WPt (space group Pmma), (001) surface, 15.0 Å film / r2SCAN meta-GGA (remark: doubtful: it includes the strain energy of another functional's geometry) / surface formation energy 2.41 J m⁻²
hexagonal La₂O₃, (0001) slab, 6.2 Å thick film / PBE+D4 (remark: doubtful: it includes the strain energy of another functional's geometry) / surface formation energy 0.90 J m⁻²
tetragonal YInN₂ (space group P4/mmm, tetragonal), (110) slab, 7.2 Å thick film / DFT (PBEsol) / surface formation energy 0.95 J m⁻²
rutile IrO₂, (100) slab, 13.5 Å thick film / MACE-MPA-0 (machine-learned potential) / surface formation energy 1.76 J m⁻²
B19 WIr, (001) slab, 4.9 Å thick film / PET-MAD-S 1.6 (machine-learned potential) / surface formation energy 2.71 J m⁻²
monoclinic ordered In₀.₄Ga₀.₆P (space group Cm, monoclinic), (010) slab, 6.0 Å thick film / PET-MAD-S 1.6 (machine-learned potential) / surface formation energy 0.83 J m⁻²
ferroelectric LiTaO₃ (space group R3c, rhombohedral), (112̄0) slab, 5.2 Å thick film / SevenNet-l3i5 (machine-learned potential) / surface formation energy 0.92 J m⁻²
monoclinic In₂GaAsP₂ (space group Cc, monoclinic), (010) slab, 18.5 Å thick film / DFT-LDA (remark: doubtful: it includes the strain energy of another functional's geometry) / surface formation energy 0.78 J m⁻²
monoclinic NiAs₂ (space group C2/c, monoclinic), (001) slab, 10.5 Å thick film / DFT (PBE) (remark: doubtful: it includes the strain energy of another functional's geometry) / surface formation energy 0.98 J m⁻²
monoclinic ordered W₀.₆Mo₀.₄ (space group C2/m, monoclinic), (100) slab, 19.5 Å thick film / DFT (PBE) / surface formation energy 3.43 J m⁻²
monoclinic Na₃HF₂ (space group C2/m, monoclinic), (001) slab, 6.3 Å thick film / DFT (PBE) / surface formation energy 0.35 J m⁻²
wurtzite CdSe (space group P6₃mc, hexagonal), (112̄0) slab, 10.8 Å thick film / PBE+D4 / surface formation energy 0.41 J m⁻²
tetragonal NiCuAl₂ (space group P4/mmm, tetragonal), (110) slab, 6.2 Å thick film / DFT-LDA (remark: doubtful: it includes the strain energy of another functional's geometry) / surface formation energy 1.67 J m⁻²
monoclinic LiMg₂Sn (space group Cm, monoclinic), (010) slab, 6.7 Å thick film / DFT (PBEsol) (remark: doubtful: it includes the strain energy of another functional's geometry) / surface formation energy 0.59 J m⁻²
wurtzite MgO (space group P63mc), (10-10) surface, 17.2 Å film / r2SCAN meta-GGA (remark: doubtful: it includes the strain energy of another functional's geometry) / surface formation energy 1.50 J m⁻² [observed: MgO (Fm-3m): mean surface energy 1 J/m² (298 K, in vacuum)]
trigonal InGaAlAs₃ (space group P3m1, trigonal), (112̄0) slab, 4.2 Å thick film / DFT (PBE) / surface formation energy 0.42 J m⁻²
cubic Li₂Pt₃B (space group P4₃32, cubic), (001) slab, 8.4 Å thick film / DFT (PBEsol) / surface formation energy 1.67 J m⁻²
trigonal FePtNi (space group P3m1, trigonal), (112̄0) slab, 5.3 Å thick film / r2SCAN meta-GGA (remark: doubtful: it includes the strain energy of another functional's geometry) / surface formation energy 2.10 J m⁻²
trigonal TaMo₃N₄ (space group P3̄m1, trigonal), (101̄0) slab, 9.9 Å thick film / DFT (PBEsol) / surface formation energy 2.32 J m⁻²
low cristobalite (SiO₂), (001) slab, 5.3 Å thick film / WC (remark: doubtful: it includes the strain energy of another functional's geometry) / surface formation energy 2.02 J m⁻² [observed: SiO2 (amorphous): mean surface energy 0.259 J/m² (296 K, surface enthalpy, dried precipitated silica gel, heat of solution calorimetry)]
orthorhombic HfNiSi₂ (space group Pmn2₁, orthorhombic), (100) slab, 3.9 Å thick film / DFT (PBE) / surface formation energy 1.45 J m⁻²
trigonal PtSeTe (space group P3m1, trigonal), (112̄0) slab, 3.9 Å thick film / optB88-vdW / surface formation energy 0.75 J m⁻²
tetragonal ScAg₂ (space group I4/mmm, tetragonal), (110) slab, 12.6 Å thick film / r2SCAN meta-GGA (remark: doubtful: it includes the strain energy of another functional's geometry) / surface formation energy 1.22 J m⁻²
hexagonal SrAuBi (space group P6₃/mmc, hexagonal), (112̄0) slab, 9.8 Å thick film / DFT (PBE) / surface formation energy 0.54 J m⁻²
MoPt2-type VPt₂, (001) slab, 8.4 Å thick film / r2SCAN meta-GGA (remark: doubtful: it includes the strain energy of another functional's geometry) / surface formation energy 2.43 J m⁻²
GeSiCSn (space group R3m), (11-20) surface, 5.6 Å film / DFT (PBE) (remark: doubtful: it includes the strain energy of another functional's geometry) / surface formation energy 1.11 J m⁻²
baddeleyite TiO₂, (010) slab, 4.9 Å thick film / DFT (PBEsol) / surface formation energy 1.79 J m⁻² [observed: TiO2 (rutile, P42/mnm): mean surface energy 2.2 J/m² (surface enthalpy)]
orthorhombic LiGaS₂, (010) slab, 7.9 Å thick film / DFT-LDA (remark: doubtful: it includes the strain energy of another functional's geometry) / surface formation energy 0.61 J m⁻²
tetragonal SnCd₂Te₃ (space group I4/mmm, tetragonal), (100) slab, 8.8 Å thick film / DFT (PBE) / surface formation energy 0.19 J m⁻²
orthorhombic ordered Si₁.₅Ge₀.₅C (space group Imm2, orthorhombic), (100) slab, 4.7 Å thick film / PET-OMAD-S (machine-learned potential) / surface formation energy 1.78 J m⁻²
tetragonal ordered Si₀.₅Sn₀.₂₅Ge₀.₂₅ (space group P4/mmm, tetragonal), (110) slab, 8.2 Å thick film / PET-OMAD-S (machine-learned potential) / surface formation energy 0.51 J m⁻²
Nb2WMo (space group Cmmm), (010) surface, 6.8 Å film / WC (remark: doubtful: it includes the strain energy of another functional's geometry) / surface formation energy 2.91 J m⁻²